{"compound": "monoclinic HfO2", "space_group": "P2_1/c, No. 14", "system": "Mo_Hf defect, global-minimum configuration found for each charge state", "method": "r2SCAN", "remark": "the supercell may bias an open shell's anisotropy; not checked against measurements", "sensitivity of the defect formation energy to biaxial tensile strain in the (001) plane, charge state +1, electron chemical potential at the VBM [meV/%]": 108, "first derivative of the defect formation energy with respect to tensile strain, [100] uniaxial stress, q = +1, Fermi level pinned at the top of the valence band [meV/%]": 64}
{"compound": "rutile GeO2", "space_group": "P42/mnm", "system": "Ti on Ge's site, in its lowest form at each charge", "method": "DD-r2SCAN", "remark": "the supercell may bias an open shell's anisotropy; not checked against measurements", "sensitivity of the defect formation energy to biaxial tensile strain in the (001) plane, charge state -1, electron chemical potential at the VBM [meV/%]": -97, "first derivative of the defect formation energy with respect to tensile strain, [100] uniaxial stress, q = -1, Fermi level pinned at the top of the valence band [meV/%]": -25}
{"compound": "monoclinic Ga2O3", "system": "Hg_Ga defect, global-minimum configuration found for each charge state", "method": "HSE06", "remark": "the supercell may bias an open shell's anisotropy; not checked against measurements", "sensitivity of the defect formation energy to biaxial tensile strain in the (001) plane, charge state +1, electron chemical potential at the VBM [meV/%]": -152, "first derivative of the defect formation energy with respect to tensile strain, [100] uniaxial stress, q = +1, Fermi level pinned at the top of the valence band [meV/%]": -19}
{"compound": "MgO", "system": "P_O defect, global-minimum configuration found for each charge state", "method": "HSE06", "remark": "the supercell may bias an open shell's anisotropy; not checked against measurements", "sensitivity of the defect formation energy to biaxial tensile strain in the (001) plane, charge state +1, electron chemical potential at the VBM [meV/%]": -267, "strain derivative of the defect formation energy for uniaxial stress along [110] (tensile strain positive), charge state +1, E_F at the VBM, minimum over defect orientations [meV/%]": -162, "max. dE_f/dε over orientations (uniaxial stress ∥ [110], tensile ε > 0, q = +1, E_F = E_VBM) [meV/%]": -93}
{"compound": "anatase (TiO2)", "system": "Cu_Ti defect, global-minimum configuration found for each charge state", "method": "DD-r2SCAN", "remark": "the supercell may bias an open shell's anisotropy; not checked against measurements", "sensitivity of the defect formation energy to biaxial tensile strain in the (001) plane, charge state -2, electron chemical potential at the VBM [meV/%]": -95, "first derivative of the defect formation energy with respect to tensile strain, [100] uniaxial stress, q = -2, Fermi level pinned at the top of the valence band [meV/%]": -38}
{"compound": "rutile SnO2", "space_group": "P4_2/mnm, No. 136", "system": "Mg_Sn defect, global-minimum configuration found for each charge state", "method": "HSEsol", "remark": "the supercell may bias an open shell's anisotropy; not checked against measurements", "formation energy sensitivity to equibiaxial tensile strain in the (001) plane for the defect with charge 0, ∂E_form/∂ε [meV/%]": -63, "strain derivative of the defect formation energy under uniaxial tension along [100], charge state 0 [meV/%]": -13}
{"compound": "low quartz (SiO2)", "system": "Cu_Si defect, global-minimum configuration found for each charge state", "method": "HSE06", "remark": "the supercell may bias an open shell's anisotropy; not checked against measurements", "sensitivity of the defect formation energy to biaxial tensile strain in the (001) plane, charge state -1, electron chemical potential at the VBM [meV/%]": -50, "strain derivative of the defect formation energy for uniaxial stress along [100] (tensile strain positive), charge state -1, E_F at the VBM, minimum over defect orientations [meV/%]": -34, "max. dE_f/dε over orientations (uniaxial stress ∥ [100], tensile ε > 0, q = -1, E_F = E_VBM) [meV/%]": -5}
{"compound": "bixbyite In2O3", "space_group": "Ia-3, No. 206", "system": "N_O–Al_In center, global-minimum configuration found for each charge state", "method": "DD-r2SCAN", "remark": "the supercell may bias an open shell's anisotropy; not checked against measurements", "minimum dE_f/dε over defect orientations for biaxial tensile strain in the (001) plane, q = +2, E_F at the VBM [meV/%]": -40, "maximum dE_f/dε over defect orientations for biaxial tensile strain in the (001) plane, q = +2, E_F at the VBM [meV/%]": 139, "strain derivative of the defect formation energy for uniaxial stress along [110] (tensile strain positive), charge state +2, E_F at the VBM, minimum over defect orientations [meV/%]": -58, "max. dE_f/dε over orientations (uniaxial stress ∥ [110], tensile ε > 0, q = +2, E_F = E_VBM) [meV/%]": 71}
{"compound": "InGaZnO4", "space_group": "P2/m, No. 10", "system": "Va_O–Va_Ga center, ordered cations, ground-state configuration in each charge state", "method": "DD-r2SCAN", "remark": "the supercell may bias an open shell's anisotropy; not checked against measurements", "formation energy sensitivity to equibiaxial tensile strain in the (001) plane for the defect with charge 0, ∂E_form/∂ε [meV/%]": -98, "strain derivative of the defect formation energy under uniaxial tension along [100], charge state 0 [meV/%]": -19}
{"compound": "β-Si3N4", "space_group": "P6_3/m, No. 176", "system": "Pt_Si defect, global-minimum configuration found for each charge state", "method": "DD-r2SCAN", "remark": "the supercell may bias an open shell's anisotropy; not checked against measurements", "sensitivity of the defect formation energy to biaxial tensile strain in the (001) plane, charge state -1, electron chemical potential at the VBM [meV/%]": -172, "strain derivative of the defect formation energy for uniaxial stress along [100] (tensile strain positive), charge state -1, E_F at the VBM, minimum over defect orientations [meV/%]": -221, "max. dE_f/dε over orientations (uniaxial stress ∥ [100], tensile ε > 0, q = -1, E_F = E_VBM) [meV/%]": 48}
{"compound": "cubic Sc2O3", "space_group": "Ia-3", "system": "vacancy of O next to a vacancy of Sc, in its lowest form at each charge", "method": "r2SCAN", "remark": "the supercell may bias an open shell's anisotropy; not checked against measurements", "minimum dE_f/dε over defect orientations for biaxial tensile strain in the (001) plane, q = -2, E_F at the VBM [meV/%]": -95, "maximum dE_f/dε over defect orientations for biaxial tensile strain in the (001) plane, q = -2, E_F at the VBM [meV/%]": -58, "strain derivative of the defect formation energy for uniaxial stress along [110] (tensile strain positive), charge state -2, E_F at the VBM, minimum over defect orientations [meV/%]": -59, "max. dE_f/dε over orientations (uniaxial stress ∥ [110], tensile ε > 0, q = -2, E_F = E_VBM) [meV/%]": 4}
{"compound": "rhombohedral LaAlO3", "space_group": "R-3c", "system": "N on O's site, in its lowest form at each charge", "method": "r2SCAN", "remark": "rough, as the host's stress is far from linear; the supercell may bias an open shell's anisotropy; not checked against measurements", "formation energy sensitivity to equibiaxial tensile strain in the (001) plane for the defect with charge 0, ∂E_form/∂ε [meV/%]": -50, "dE_f/dε for uniaxial stress ∥ [100] (ε > 0 in tension, q = 0, min. over orientations) [meV/%]": -53, "highest slope of formation energy vs. tensile strain among defect orientations, uniaxial stress along [100], charge 0 [meV/%]": 18}